Sc4CoCu3 (P4/mmm), -1.2% biaxial strain in the (001) plane
functional: r²SCAN
cell volume per atom: 16 Å3/atom

AgBaPSr (F-43m)
functional: r²SCAN
cell volume per atom: 29 Å3/atom

NbO₁₀SbTa₂ (Cm)
functional: PET-OMat-S (machine-learned potential)
cell volume per atom: 14 Å3/atom

TaP (I41md), +2% uniaxial strain along [001]
functional: r²SCAN
cell volume per atom: 16 Å3/atom